Relaxed structures from a DFT study of B substituting for Si at the coincidence interface of tetragonal MoSi2(110) with Ru(0001)

They can include metastable forms and reference structures, such as a clean host or a free molecule. Learned potentials proposed many of the starting structures, and made any amorphous part.

A periodic cell (BMo42Ru76Si83), relaxed in r2SCAN with the first 40 atoms held:
202
Lattice="11.2827 3.9183 0 2.2264 11.755 0 -0.1415 0.4858 22.0889" pbc="T T T"
Ru 4.517 6.763 18.339
Ru 7.718 11.385 18.328
Ru 2.118 11.882 18.348
Ru 8.414 4.146 18.404
Ru 5.794 4.339 18.433
Ru 3.049 4.601 18.406
Ru 10.044 6.391 18.44
Ru 10.327 11.201 18.42
Ru 9.198 13.716 18.431
Ru 4.152 2.087 18.53
Ru 1.459 2.294 18.458
Ru 1.868 7.049 18.457
Ru 11.603 8.72 18.48
Ru 8.821 8.961 18.473
Ru 7.291 6.722 18.571
Ru 6.128 9.218 18.63
Ru 3.401 9.275 18.559
Ru 4.854 11.588 18.589
Ru 11.992 13.379 18.613
Si 0.218 2.161 20.59
Si 4.746 4.825 20.564
Si 9.343 4.796 20.554
Si 2.537 6.048 20.6
Si 4.74 10 20.601
Si 9.266 10.03 20.606
Si 9.257 12.56 20.561
Mo 2.497 3.477 20.746
Mo 4.809 7.426 20.72
Si 2.464 8.647 20.668
Si 7.117 8.63 20.689
Mo 2.495 11.251 20.725
Mo 6.958 11.342 20.727
Mo 11.532 11.267 20.733
Si 4.717 12.712 20.682
Si 4.84 2.19 20.785
Mo 7.038 3.479 20.784
Si 7.064 5.976 20.786
Mo 9.29 7.379 20.767
Si 11.446 14.008 20.783
Si 11.501 8.676 20.881
Si 3.795 6.256 0.838
Si 6.019 10.167 0.844
Si 8.261 11.469 0.844
Si 1.523 2.327 0.874
Si 6.066 2.339 0.902
Si 3.781 3.632 0.863
Si 8.308 3.629 0.871
Mo 1.535 4.945 0.881
Mo 6.034 4.945 0.887
Mo 10.565 4.931 0.889
Si 8.309 6.245 0.886
Si 1.508 7.544 0.865
Si 10.523 7.537 0.919
Si 6.035 7.554 0.865
Mo 3.776 8.85 0.866
Mo 8.278 8.87 0.871
Si 10.545 10.167 0.861
Si 3.752 11.458 0.85
Mo 6.005 12.781 0.874
Mo 10.533 12.757 0.879
Si 12.808 14.079 0.877
Si 0.389 1.66 3.138
Mo 2.657 2.978 3.139
Mo 7.176 2.977 3.143
Si 4.921 4.29 3.145
Si 9.443 4.287 3.14
Si 2.643 5.584 3.141
Si 7.153 5.583 3.134
Mo 4.904 6.895 3.135
Mo 9.419 6.897 3.143
Si 2.656 8.207 3.122
Si 7.168 8.211 3.127
Si 11.693 8.208 3.143
Si 4.886 9.501 3.124
Si 9.403 9.505 3.131
Mo 2.638 10.809 3.135
Mo 7.149 10.817 3.132
Mo 11.669 10.812 3.136
Si 4.897 12.125 3.136
Si 9.413 12.124 3.135
Si 7.129 13.421 3.14
Si 11.65 13.415 3.13
Si 1.538 2.329 5.41
Si 6.06 2.335 5.411
Si 3.769 3.623 5.411
Si 8.299 3.629 5.415
Mo 1.52 4.936 5.389
Mo 6.04 4.938 5.398
Mo 10.564 4.924 5.393
Si 3.777 6.242 5.383
Si 8.302 6.235 5.402
Si 1.502 7.539 5.393
Si 6.014 7.537 5.394
Si 10.542 7.535 5.419
Mo 3.768 8.852 5.389
Mo 8.282 8.857 5.381
Si 6.035 10.168 5.398
Si 10.554 10.163 5.401
Si 3.754 11.46 5.399
Si 8.264 11.46 5.398
Mo 6.017 12.772 5.396
Mo 10.532 12.771 5.39
Si 12.804 14.085 5.4
Mo 4.865 6.89 7.637
Mo 9.456 6.886 7.597
Si 7.208 8.185 7.608
Mo 11.667 10.806 7.648
Si 11.638 13.421 7.635
Si 0.408 1.662 7.684
Mo 2.657 2.979 7.66
Mo 7.177 2.984 7.656
Si 4.921 4.288 7.665
Si 9.436 4.312 7.745
Si 2.619 5.568 7.691
Si 7.187 5.587 7.719
Si 2.634 8.198 7.668
Si 11.661 8.186 7.679
Si 4.898 9.507 7.654
Si 9.398 9.493 7.651
Mo 2.648 10.799 7.655
Mo 7.143 10.815 7.651
Si 4.901 12.129 7.686
Si 9.4 12.117 7.664
Si 7.131 13.428 7.662
Si 6.015 7.607 9.658
Si 10.491 10.227 9.823
Mo 10.525 12.753 9.84
Si 8.367 13.997 9.844
Si 12.715 14.034 9.835
Si 3.818 3.684 9.947
Mo 1.447 4.88 9.901
Mo 10.685 4.851 9.921
Mo 6.02 4.979 9.882
Si 10.333 7.475 9.936
Mo 3.778 8.84 9.882
Mo 8.243 8.827 9.861
Si 3.791 11.372 9.948
Mo 6.018 12.824 9.901
Si 1.55 2.323 10.002
Si 3.715 6.262 10.013
Si 6.057 10.169 10.028
Si 8.328 3.797 10.093
Si 1.517 7.488 10.052
Si 8.23 11.43 10.057
B 7.389 6.657 10.777
Ru 5.566 2.882 12.005
Ru 11.434 7.024 11.986
Ru 2.872 3.06 12.053
Ru 5.92 7.582 12.123
Ru 10.268 9.54 12.065
Ru 2.119 10.248 12.093
Ru 3.659 12.509 12.068
Ru 7.236 5.026 12.163
Ru 4.388 5.286 12.163
Ru 8.781 7.335 12.15
Ru 3.222 7.73 12.218
Ru 7.516 9.881 12.174
Ru 4.811 10.055 12.163
Ru 11.769 11.916 12.19
Ru 9.142 12.104 12.213
Ru 10.587 14.289 12.187
Ru 9.838 4.864 12.264
Ru 1.748 5.568 12.28
Ru 6.382 12.216 12.281
Ru 4.205 2.11 14.246
Ru 1.483 2.316 14.249
Ru 4.573 6.845 14.242
Ru 11.571 8.696 14.237
Ru 6.094 9.128 14.242
Ru 10.391 11.131 14.234
Ru 9.144 13.709 14.246
Ru 8.466 4.151 14.339
Ru 5.777 4.375 14.266
Ru 3.004 4.558 14.267
Ru 10.057 6.458 14.258
Ru 7.304 6.671 14.258
Ru 1.823 7.093 14.343
Ru 8.83 8.91 14.258
Ru 3.378 9.338 14.275
Ru 7.658 11.38 14.337
Ru 4.901 11.607 14.281
Ru 2.184 11.806 14.254
Ru 11.957 13.468 14.253
Ru 2.897 2.996 16.344
Ru 9.902 4.872 16.298
Ru 4.455 5.237 16.284
Ru 11.781 11.879 16.345
Ru 9.107 12.105 16.279
Ru 5.603 2.788 16.367
Ru 7.17 5.123 16.381
Ru 1.708 5.482 16.374
Ru 11.467 7.129 16.374
Ru 8.73 7.34 16.353
Ru 5.985 7.556 16.384
Ru 3.275 7.774 16.351
Ru 10.257 9.584 16.373
Ru 7.508 9.775 16.367
Ru 4.796 10.011 16.372
Ru 2.074 10.224 16.379
Ru 6.319 12.285 16.38
Ru 3.606 12.484 16.353
Ru 10.641 14.301 16.371

A periodic cell (BMo42Ru76Si83), relaxed in r2SCAN with the first 40 atoms held:
202
Lattice="11.2827 3.9183 0 2.2264 11.755 0 -0.1415 0.4858 22.0889" pbc="T T T"
Ru 4.517 6.763 18.339
Ru 7.718 11.385 18.328
Ru 2.118 11.882 18.348
Ru 8.414 4.146 18.404
Ru 5.794 4.339 18.433
Ru 3.049 4.601 18.406
Ru 10.044 6.391 18.44
Ru 10.327 11.201 18.42
Ru 9.198 13.716 18.431
Ru 4.152 2.087 18.53
Ru 1.459 2.294 18.458
Ru 1.868 7.049 18.457
Ru 11.603 8.72 18.48
Ru 8.821 8.961 18.473
Ru 7.291 6.722 18.571
Ru 6.128 9.218 18.63
Ru 3.401 9.275 18.559
Ru 4.854 11.588 18.589
Ru 11.992 13.379 18.613
Si 0.218 2.161 20.59
Si 4.746 4.825 20.564
Si 9.343 4.796 20.554
Si 2.537 6.048 20.6
Si 4.74 10 20.601
Si 9.266 10.03 20.606
Si 9.257 12.56 20.561
Mo 2.497 3.477 20.746
Mo 4.809 7.426 20.72
Si 2.464 8.647 20.668
Si 7.117 8.63 20.689
Mo 2.495 11.251 20.725
Mo 6.958 11.342 20.727
Mo 11.532 11.267 20.733
Si 4.717 12.712 20.682
Si 4.84 2.19 20.785
Mo 7.038 3.479 20.784
Si 7.064 5.976 20.786
Mo 9.29 7.379 20.767
Si 11.446 14.008 20.783
Si 11.501 8.676 20.881
Si 3.801 6.255 0.841
Si 6.026 10.165 0.846
Si 8.267 11.466 0.846
Si 1.53 2.326 0.875
Si 6.072 2.338 0.902
Si 3.787 3.631 0.864
Si 8.314 3.627 0.871
Mo 1.54 4.942 0.885
Mo 6.041 4.944 0.892
Mo 10.571 4.93 0.893
Si 8.316 6.244 0.889
Si 1.513 7.542 0.866
Si 10.528 7.535 0.922
Si 6.041 7.552 0.868
Mo 3.783 8.848 0.87
Mo 8.284 8.868 0.875
Si 10.552 10.165 0.863
Si 3.757 11.456 0.851
Mo 6.011 12.779 0.878
Mo 10.539 12.755 0.882
Si 12.814 14.077 0.878
Si 0.402 1.657 3.138
Mo 2.667 2.975 3.144
Mo 7.187 2.973 3.146
Si 4.932 4.287 3.145
Si 9.455 4.285 3.141
Si 2.654 5.581 3.146
Si 7.165 5.58 3.14
Mo 4.916 6.892 3.142
Si 2.669 8.204 3.127
Si 7.18 8.209 3.131
Si 11.704 8.206 3.147
Si 4.898 9.498 3.128
Si 9.414 9.502 3.136
Mo 2.648 10.808 3.142
Mo 7.16 10.812 3.14
Mo 11.681 10.808 3.142
Si 4.909 12.122 3.14
Si 9.425 12.119 3.137
Si 7.139 13.417 3.141
Si 11.661 13.411 3.13
Mo 9.431 6.894 3.153
Si 1.552 2.325 5.42
Si 6.074 2.328 5.412
Si 3.785 3.619 5.413
Si 8.309 3.62 5.405
Mo 1.534 4.927 5.404
Mo 6.056 4.931 5.401
Mo 10.574 4.928 5.405
Si 3.799 6.239 5.398
Si 8.326 6.24 5.425
Si 1.522 7.534 5.395
Si 6.032 7.534 5.399
Si 10.556 7.53 5.425
Mo 3.786 8.846 5.398
Mo 8.305 8.845 5.396
Si 6.051 10.164 5.407
Si 10.571 10.158 5.409
Si 3.77 11.454 5.404
Si 8.28 11.455 5.404
Mo 6.031 12.768 5.401
Mo 10.547 12.767 5.393
Si 12.822 14.078 5.401
Si 7.213 8.204 7.628
Mo 11.692 10.806 7.642
Si 11.661 13.4 7.638
Si 0.423 1.666 7.7
Mo 2.677 2.967 7.667
Mo 7.194 2.982 7.66
Si 4.938 4.279 7.673
Si 9.467 4.273 7.69
Si 2.648 5.568 7.69
Si 7.187 5.576 7.679
Mo 4.913 6.88 7.656
Mo 9.461 6.876 7.695
Si 2.664 8.19 7.679
Si 11.682 8.186 7.699
Si 4.923 9.493 7.671
Si 9.428 9.486 7.662
Mo 2.667 10.797 7.667
Mo 7.163 10.807 7.658
Si 4.918 12.12 7.691
Si 9.421 12.105 7.67
Si 7.148 13.418 7.667
Si 6.101 7.542 9.752
Si 10.547 10.184 9.827
Mo 10.55 12.732 9.843
Si 12.745 14.033 9.837
Mo 1.52 4.886 9.875
Mo 10.625 4.895 9.887
Mo 6.056 4.96 9.889
Mo 3.809 8.826 9.888
Mo 8.337 8.824 9.865
Mo 6.034 12.818 9.905
Si 8.376 13.965 9.856
Si 1.546 2.319 9.985
Si 3.843 3.664 9.962
Si 3.74 6.244 10.008
Si 8.326 6.186 10.013
Si 6.094 10.134 10.041
Si 3.815 11.357 9.954
Si 8.334 3.659 10.054
B 10.14 7.389 10.117
Si 1.547 7.476 10.064
Si 8.26 11.407 10.053
Ru 11.371 7.033 11.781
Ru 5.551 2.865 12.001
Ru 3.614 12.502 12.042
Ru 2.846 3.055 12.06
Ru 8.732 7.3 12.144
Ru 5.932 7.535 12.145
Ru 10.247 9.547 12.084
Ru 2.108 10.242 12.104
Ru 7.218 5.046 12.205
Ru 4.403 5.279 12.161
Ru 3.215 7.717 12.215
Ru 7.512 9.856 12.173
Ru 4.807 10.036 12.16
Ru 11.759 11.904 12.192
Ru 9.128 12.107 12.212
Ru 10.578 14.286 12.19
Ru 9.838 4.872 12.281
Ru 1.723 5.552 12.265
Ru 6.372 12.201 12.276
Ru 4.192 2.105 14.241
Ru 1.466 2.324 14.239
Ru 10.054 6.479 14.248
Ru 7.288 6.669 14.244
Ru 4.557 6.846 14.247
Ru 11.556 8.686 14.227
Ru 6.084 9.122 14.247
Ru 10.379 11.133 14.232
Ru 2.174 11.81 14.239
Ru 8.451 4.147 14.338
Ru 5.771 4.368 14.275
Ru 2.988 4.554 14.256
Ru 1.817 7.083 14.341
Ru 8.826 8.906 14.271
Ru 3.369 9.334 14.271
Ru 7.648 11.377 14.33
Ru 4.886 11.602 14.271
Ru 11.949 13.462 14.254
Ru 9.133 13.706 14.251
Ru 2.888 2.994 16.341
Ru 9.898 4.875 16.288
Ru 4.444 5.236 16.275
Ru 11.776 11.877 16.345
Ru 9.099 12.102 16.278
Ru 3.598 12.487 16.348
Ru 5.594 2.786 16.368
Ru 7.166 5.124 16.386
Ru 1.703 5.478 16.373
Ru 11.462 7.127 16.37
Ru 8.722 7.337 16.35
Ru 5.981 7.554 16.386
Ru 3.267 7.773 16.353
Ru 10.256 9.581 16.377
Ru 7.502 9.775 16.361
Ru 4.787 10.012 16.368
Ru 2.068 10.227 16.376
Ru 6.311 12.282 16.378
Ru 10.638 14.301 16.372

A periodic cell (BMo42Ru76Si83), relaxed in r2SCAN with the first 40 atoms held:
202
Lattice="11.2827 3.9183 0 2.2264 11.755 0 -0.1415 0.4858 22.0889" pbc="T T T"
Ru 4.517 6.763 18.339
Ru 7.718 11.385 18.328
Ru 2.118 11.882 18.348
Ru 8.414 4.146 18.404
Ru 5.794 4.339 18.433
Ru 3.049 4.601 18.406
Ru 10.044 6.391 18.44
Ru 10.327 11.201 18.42
Ru 9.198 13.716 18.431
Ru 4.152 2.087 18.53
Ru 1.459 2.294 18.458
Ru 1.868 7.049 18.457
Ru 11.603 8.72 18.48
Ru 8.821 8.961 18.473
Ru 7.291 6.722 18.571
Ru 6.128 9.218 18.63
Ru 3.401 9.275 18.559
Ru 4.854 11.588 18.589
Ru 11.992 13.379 18.613
Si 0.218 2.161 20.59
Si 4.746 4.825 20.564
Si 9.343 4.796 20.554
Si 2.537 6.048 20.6
Si 4.74 10 20.601
Si 9.266 10.03 20.606
Si 9.257 12.56 20.561
Mo 2.497 3.477 20.746
Mo 4.809 7.426 20.72
Si 2.464 8.647 20.668
Si 7.117 8.63 20.689
Mo 2.495 11.251 20.725
Mo 6.958 11.342 20.727
Mo 11.532 11.267 20.733
Si 4.717 12.712 20.682
Si 4.84 2.19 20.785
Mo 7.038 3.479 20.784
Si 7.064 5.976 20.786
Mo 9.29 7.379 20.767
Si 11.446 14.008 20.783
Si 11.501 8.676 20.881
Si 3.793 6.257 0.839
Si 6.017 10.168 0.845
Si 8.259 11.469 0.845
Si 1.521 2.328 0.873
Si 6.063 2.34 0.902
Si 3.779 3.633 0.863
Si 8.305 3.629 0.87
Mo 1.532 4.945 0.884
Mo 6.032 4.946 0.89
Mo 10.562 4.932 0.891
Si 8.307 6.246 0.886
Si 1.505 7.545 0.866
Si 10.52 7.538 0.92
Si 6.032 7.555 0.867
Mo 3.774 8.85 0.869
Mo 8.276 8.871 0.874
Si 10.543 10.168 0.862
Si 3.749 11.459 0.851
Mo 6.002 12.782 0.877
Mo 10.531 12.757 0.881
Si 12.806 14.08 0.878
Si 0.386 1.661 3.134
Mo 2.652 2.98 3.142
Mo 7.172 2.977 3.146
Si 4.915 4.291 3.145
Si 9.439 4.289 3.137
Si 2.639 5.586 3.144
Si 7.148 5.584 3.135
Mo 4.9 6.897 3.14
Mo 9.414 6.899 3.147
Si 2.652 8.208 3.126
Si 7.164 8.214 3.128
Si 11.689 8.211 3.143
Si 4.882 9.503 3.127
Si 9.398 9.508 3.134
Mo 2.632 10.812 3.139
Mo 7.145 10.817 3.137
Mo 11.665 10.814 3.14
Si 4.893 12.126 3.137
Si 9.409 12.125 3.136
Si 7.124 13.422 3.141
Si 11.645 13.415 3.13
Si 1.53 2.33 5.404
Si 6.051 2.336 5.412
Si 3.76 3.623 5.423
Si 8.288 3.627 5.408
Mo 1.511 4.939 5.396
Mo 6.033 4.939 5.396
Mo 10.553 4.935 5.4
Si 3.775 6.245 5.395
Si 8.298 6.243 5.403
Si 1.499 7.539 5.397
Si 6.006 7.54 5.397
Si 10.535 7.538 5.413
Mo 3.763 8.853 5.397
Mo 8.281 8.855 5.392
Si 6.027 10.173 5.405
Si 10.549 10.167 5.405
Si 3.748 11.463 5.404
Si 8.257 11.463 5.403
Mo 6.009 12.773 5.396
Mo 10.526 12.772 5.396
Si 12.797 14.084 5.397
Mo 2.642 2.982 7.639
Si 7.175 8.215 7.619
Si 11.635 13.411 7.64
Si 0.404 1.674 7.684
Mo 7.17 2.994 7.661
Si 4.908 4.285 7.666
Si 9.447 4.287 7.7
Si 2.62 5.566 7.702
Si 7.156 5.581 7.676
Mo 4.882 6.887 7.657
Mo 9.414 6.885 7.658
Si 2.635 8.196 7.678
Si 11.674 8.182 7.677
Si 4.893 9.508 7.667
Si 9.392 9.505 7.653
Mo 2.638 10.797 7.657
Mo 7.132 10.824 7.655
Mo 11.668 10.801 7.657
Si 4.88 12.145 7.693
Si 9.39 12.124 7.672
Si 7.109 13.428 7.666
Si 6.061 7.553 9.746
Si 10.49 10.263 9.843
Mo 10.517 12.764 9.844
Si 12.722 14.051 9.844
Si 3.775 3.653 9.914
Mo 1.47 4.835 9.913
Mo 10.633 4.917 9.887
Mo 6.027 4.959 9.891
Si 10.449 7.598 9.904
Mo 3.777 8.838 9.883
Mo 8.27 8.861 9.861
Si 3.789 11.369 9.909
Mo 5.953 12.849 9.903
Si 8.323 13.993 9.852
Si 8.298 6.21 10.019
Si 3.737 6.258 10.022
Si 6.055 10.156 10.033
Si 8.333 3.69 10.06
Si 1.528 7.468 10.064
Si 8.194 11.464 10.076
B 1.641 2.386 10.423
Ru 11.464 7.031 11.932
Ru 5.595 2.865 12.044
Ru 3.669 12.521 11.952
Ru 2.9 3.057 12.053
Ru 8.748 7.291 12.15
Ru 5.964 7.532 12.146
Ru 10.271 9.533 12.064
Ru 2.127 10.244 12.099
Ru 7.24 5.048 12.201
Ru 4.422 5.287 12.165
Ru 3.235 7.726 12.219
Ru 7.52 9.86 12.181
Ru 4.82 10.035 12.162
Ru 11.771 11.904 12.189
Ru 9.148 12.108 12.221
Ru 10.6 14.29 12.192
Ru 9.856 4.868 12.277
Ru 1.762 5.565 12.272
Ru 6.387 12.207 12.264
Ru 4.205 2.103 14.242
Ru 1.488 2.317 14.25
Ru 7.308 6.669 14.243
Ru 4.574 6.849 14.248
Ru 11.577 8.69 14.226
Ru 6.094 9.125 14.246
Ru 10.394 11.126 14.238
Ru 2.195 11.81 14.233
Ru 8.464 4.151 14.34
Ru 5.784 4.374 14.28
Ru 3.007 4.561 14.263
Ru 10.064 6.473 14.252
Ru 1.828 7.092 14.345
Ru 8.84 8.909 14.269
Ru 3.382 9.338 14.276
Ru 7.662 11.379 14.333
Ru 4.898 11.608 14.261
Ru 11.962 13.465 14.253
Ru 9.151 13.705 14.252
Ru 2.901 2.996 16.345
Ru 9.907 4.874 16.289
Ru 4.454 5.238 16.278
Ru 11.783 11.879 16.347
Ru 9.107 12.102 16.279
Ru 3.607 12.483 16.347
Ru 5.603 2.785 16.369
Ru 7.174 5.126 16.384
Ru 1.71 5.481 16.376
Ru 11.471 7.128 16.373
Ru 8.73 7.339 16.351
Ru 5.988 7.554 16.385
Ru 3.275 7.774 16.355
Ru 10.262 9.58 16.378
Ru 7.509 9.775 16.362
Ru 4.794 10.017 16.368
Ru 2.077 10.229 16.377
Ru 6.317 12.281 16.38
Ru 10.647 14.3 16.373

A periodic cell (BMo42Ru76Si83), relaxed in r2SCAN with the first 40 atoms held:
202
Lattice="11.2827 3.9183 0 2.2264 11.755 0 -0.1415 0.4858 22.0889" pbc="T T T"
Ru 4.517 6.763 18.339
Ru 7.718 11.385 18.328
Ru 2.118 11.882 18.348
Ru 8.414 4.146 18.404
Ru 5.794 4.339 18.433
Ru 3.049 4.601 18.406
Ru 10.044 6.391 18.44
Ru 10.327 11.201 18.42
Ru 9.198 13.716 18.431
Ru 4.152 2.087 18.53
Ru 1.459 2.294 18.458
Ru 1.868 7.049 18.457
Ru 11.603 8.72 18.48
Ru 8.821 8.961 18.473
Ru 7.291 6.722 18.571
Ru 6.128 9.218 18.63
Ru 3.401 9.275 18.559
Ru 4.854 11.588 18.589
Ru 11.992 13.379 18.613
Si 0.218 2.161 20.59
Si 4.746 4.825 20.564
Si 9.343 4.796 20.554
Si 2.537 6.048 20.6
Si 4.74 10 20.601
Si 9.266 10.03 20.606
Si 9.257 12.56 20.561
Mo 2.497 3.477 20.746
Mo 4.809 7.426 20.72
Si 2.464 8.647 20.668
Si 7.117 8.63 20.689
Mo 2.495 11.251 20.725
Mo 6.958 11.342 20.727
Mo 11.532 11.267 20.733
Si 4.717 12.712 20.682
Si 4.84 2.19 20.785
Mo 7.038 3.479 20.784
Si 7.064 5.976 20.786
Mo 9.29 7.379 20.767
Si 11.446 14.008 20.783
Si 11.501 8.676 20.881
Si 3.789 6.262 0.841
Si 6.013 10.172 0.847
Si 8.254 11.473 0.847
Si 1.517 2.333 0.875
Si 6.059 2.345 0.902
Si 3.774 3.638 0.866
Si 8.301 3.635 0.872
Mo 1.528 4.949 0.886
Mo 10.559 4.937 0.894
Mo 6.028 4.951 0.892
Si 8.303 6.252 0.888
Si 1.501 7.549 0.868
Si 10.516 7.543 0.922
Si 6.028 7.559 0.869
Mo 3.77 8.855 0.872
Mo 8.272 8.875 0.876
Si 10.54 10.173 0.864
Si 3.745 11.463 0.853
Mo 5.998 12.786 0.878
Mo 10.527 12.762 0.883
Si 12.802 14.085 0.879
Si 0.378 1.671 3.14
Mo 2.643 2.989 3.146
Mo 7.164 2.987 3.148
Si 4.907 4.302 3.147
Si 9.432 4.299 3.141
Si 2.631 5.596 3.149
Si 7.14 5.594 3.139
Mo 4.892 6.905 3.144
Si 2.645 8.217 3.131
Si 7.156 8.223 3.134
Si 11.682 8.221 3.147
Si 4.872 9.51 3.135
Si 9.39 9.516 3.138
Mo 2.624 10.821 3.143
Mo 7.136 10.826 3.141
Mo 11.658 10.822 3.145
Si 4.885 12.135 3.141
Si 9.401 12.133 3.136
Si 7.116 13.431 3.142
Si 11.638 13.425 3.131
Mo 9.407 6.908 3.152
Si 1.52 2.344 5.417
Si 6.039 2.35 5.41
Si 3.75 3.639 5.419
Si 8.277 3.642 5.407
Mo 10.541 4.948 5.406
Mo 1.5 4.951 5.405
Mo 6.02 4.952 5.404
Si 3.762 6.263 5.402
Si 8.287 6.259 5.412
Si 1.489 7.556 5.41
Si 5.993 7.554 5.405
Si 10.522 7.552 5.418
Mo 3.75 8.866 5.404
Mo 8.272 8.866 5.399
Si 6.015 10.182 5.409
Si 10.536 10.18 5.408
Si 3.735 11.472 5.41
Si 8.245 11.474 5.402
Mo 5.995 12.79 5.403
Mo 10.513 12.786 5.395
Si 12.79 14.096 5.403
Si 7.163 8.232 7.627
Si 11.62 13.44 7.63
Si 0.383 1.681 7.701
Mo 2.622 3.004 7.679
Mo 7.15 3.015 7.658
Si 4.891 4.312 7.684
Si 9.427 4.297 7.705
Si 2.606 5.594 7.702
Si 7.138 5.604 7.684
Mo 4.86 6.905 7.662
Mo 9.41 6.899 7.674
Si 2.597 8.203 7.734
Si 11.649 8.22 7.679
Si 4.871 9.515 7.678
Si 9.383 9.531 7.679
Mo 2.622 10.82 7.669
Mo 7.122 10.836 7.652
Mo 11.66 10.835 7.67
Si 4.877 12.142 7.692
Si 9.375 12.14 7.657
Si 7.1 13.447 7.662
Si 6.029 7.58 9.749
Mo 10.504 12.782 9.813
Si 8.313 14.007 9.839
Mo 10.59 4.904 9.905
Mo 1.429 4.956 9.911
Mo 6.002 4.994 9.903
B 1.374 7.483 9.924
Si 10.426 7.628 9.949
Mo 3.75 8.855 9.9
Mo 8.247 8.874 9.867
Si 10.563 10.335 9.891
Si 3.761 11.373 9.943
Mo 5.989 12.844 9.901
Si 12.718 13.945 9.859
Si 1.523 2.35 10.029
Si 3.784 3.715 9.962
Si 8.275 6.223 10.02
Si 3.583 6.34 10.04
Si 6.037 10.173 10.033
Si 8.291 3.689 10.054
Si 8.21 11.461 10.055
Ru 5.586 2.859 12.03
Ru 11.439 7.028 12.001
Ru 10.279 9.5 12.049
Ru 11.835 11.868 12.002
Ru 3.654 12.496 12.031
Ru 2.894 3.043 12.068
Ru 5.979 7.515 12.144
Ru 2.141 10.241 12.087
Ru 7.243 5.032 12.204
Ru 4.421 5.282 12.157
Ru 8.748 7.278 12.151
Ru 3.243 7.714 12.221
Ru 7.525 9.85 12.183
Ru 4.83 10.032 12.169
Ru 9.159 12.099 12.202
Ru 10.603 14.273 12.18
Ru 9.855 4.853 12.299
Ru 1.786 5.554 12.288
Ru 6.403 12.196 12.266
Ru 4.213 2.097 14.243
Ru 7.314 6.66 14.247
Ru 4.581 6.846 14.243
Ru 11.584 8.693 14.235
Ru 6.1 9.116 14.249
Ru 10.426 11.13 14.198
Ru 2.194 11.797 14.246
Ru 11.969 13.431 14.222
Ru 9.158 13.697 14.24
Ru 1.491 2.312 14.254
Ru 8.468 4.136 14.341
Ru 5.784 4.368 14.275
Ru 3.018 4.548 14.271
Ru 10.062 6.468 14.264
Ru 1.829 7.089 14.334
Ru 8.845 8.906 14.265
Ru 3.384 9.333 14.275
Ru 7.672 11.37 14.327
Ru 4.91 11.599 14.269
Ru 2.904 2.989 16.348
Ru 9.906 4.868 16.291
Ru 4.459 5.237 16.279
Ru 11.788 11.874 16.337
Ru 9.118 12.095 16.269
Ru 5.609 2.781 16.367
Ru 7.175 5.12 16.384
Ru 1.714 5.481 16.374
Ru 11.474 7.127 16.376
Ru 8.729 7.338 16.354
Ru 5.992 7.55 16.387
Ru 3.275 7.769 16.353
Ru 10.266 9.587 16.372
Ru 7.513 9.774 16.361
Ru 4.796 10.011 16.371
Ru 2.072 10.22 16.374
Ru 6.324 12.278 16.376
Ru 3.611 12.477 16.35
Ru 10.652 14.289 16.369
